{"formula": "monoclinic Hg3Al2S4", "sg": "C2/m, No. 12", "xc": "r2SCAN+D4", "calculated direct band gap [eV]": 1.67}
{"formula": "orthorhombic SbF3", "sg": "Ama2, No. 40", "xc": "DFT-HSE06", "calculated direct band gap [eV]": 6.34}
{"formula": "cubic Hg3S2F2", "sg": "I2_13, No. 199", "xc": "DFT-r2SCAN", "calculated direct band gap [eV]": 2.67}
{"formula": "tetragonal LuBi2AuO4", "sg": "P4/mmm, No. 123", "xc": "DFT-HSE06", "calculated direct band gap [eV]": 0.96}
{"formula": "triclinic Zn2Ga2Te3Cl4", "sg": "P1, No. 1", "xc": "r2SCAN+rVV10", "calculated direct band gap [eV]": 3.01}
{"formula": "tetragonal CsMgP", "sg": "P4/nmm, No. 129", "xc": "r2SCAN+rVV10", "calculated direct band gap [eV]": 1.58}
{"formula": "tetragonal CdZnBe2Te4", "sg": "I-4, No. 82", "xc": "DFT-HSE06", "calculated direct band gap [eV]": 2.82}
{"formula": "monoclinic CsRbSnO2", "sg": "P2_1/m, No. 11", "xc": "DFT-HSE06", "calculated direct band gap [eV]": 2.55}
{"formula": "rhombohedral BaSrO2", "sg": "R-3m, No. 166", "xc": "DFT-HSE06", "calculated direct band gap [eV]": 4.00, "ρ_calc [g/cm³]": 5.59, "E_hull (compound itself excluded from the hull) [meV per atom]": 23}
{"formula": "Ca3MoO6", "sg": "P21/c", "xc": "DFT-HSE06", "calculated direct band gap [eV]": 4.13, "ρ_calc [g/cm³]": 4.06, "E_hull (compound itself excluded from the hull) [meV per atom]": 21}
{"formula": "stibioclaudetite (SbAsO3)", "sg": "P2_1/c, No. 14", "xc": "HSE06+D3", "calculated direct band gap [eV]": 4.56, "calculated band-gap energy (incl. SOC) [eV]": 4.43, "ρ_calc [g/cm³]": 5.24, "E_hull (compound itself excluded from the hull) [meV per atom]": -13}
{"formula": "rhombohedral NaLuO2", "sg": "R-3m, No. 166", "xc": "DFT-HSE06", "calculated direct band gap [eV]": 5.49, "ρ_calc [g/cm³]": 7.22, "E_hull (compound itself excluded from the hull) [meV per atom]": -131}
{"formula": "rhombohedral Li2SrMnF6", "sg": "R3, No. 146", "xc": "r2SCAN+U", "calculated direct band gap [eV]": 5.01}
{"formula": "trigonal Cu3Sn4Te2I7", "sg": "P3m1, No. 156", "xc": "HSE06+D3", "calculated direct band gap [eV]": 0.79, "ρ_calc [g/cm³]": 5.86, "E_hull (compound itself excluded from the hull) [meV per atom]": 64}
{"formula": "monoclinic Na3VO4", "sg": "P2_1, No. 4", "xc": "DFT-HSE06", "calculated direct band gap [eV]": 5.44}
{"formula": "tetragonal RaBaI2F2", "sg": "P4mm, No. 99", "xc": "DFT-HSE06", "calculated direct band gap [eV]": 5.15}
{"formula": "orthorhombic RbAlF4", "sg": "Amm2, No. 38", "xc": "DFT-HSE06", "calculated direct band gap [eV]": 9.51}
{"formula": "NbS2ICl", "sg": "P-1", "xc": "vdW-DF-cx", "calculated direct band gap [eV]": 1.46}
{"formula": "orthorhombic NaLaZr2O6", "sg": "Pmc2_1, No. 26", "xc": "DFT-HSE06", "calculated direct band gap [eV]": 5.84}
{"formula": "tetragonal AgTeI", "sg": "P4_1, No. 76", "xc": "r2SCAN+rVV10", "calculated direct band gap [eV]": 0.99}
{"formula": "trigonal MgSb2Po2I4", "sg": "P3m1, No. 156", "xc": "HSE06+D3", "calculated direct band gap [eV]": 1.01, "ρ_calc [g/cm³]": 6.39}
{"formula": "hexagonal KSrAs", "sg": "P-6m2, No. 187", "xc": "DFT-HSE06", "calculated direct band gap [eV]": 0.19, "ρ_calc [g/cm³]": 2.71}
{"formula": "Bi2ThB2O8", "sg": "R-3m", "xc": "DFT-HSE06", "calculated direct band gap [eV]": 4.52}
{"formula": "NaBePO4", "sg": "R3c", "xc": "r2SCAN+rVV10", "calculated direct band gap [eV]": 4.65}